When the point defect V<sub>Sc</sub> in AlSc (space group Pm-3m) is calculated with RPBE + dilute-defect thermodynamics (remark: not checked against measurements), the low-T effective defect formation energy, E<sub>f</sub>^eff, for the on-stoichiometry crystal is 0.57 eV. When the point defect Cu<sub>i</sub> in AlCu<sub>3</sub> (space group Pmmn) (with the a axis shorter than b) is calculated with r2SCAN + dilute-defect thermodynamics (remark: not checked against measurements; a host atom left its site as it relaxed), the low-T effective defect formation energy, E<sub>f</sub>^eff, for the on-stoichiometry crystal is 3.39 eV.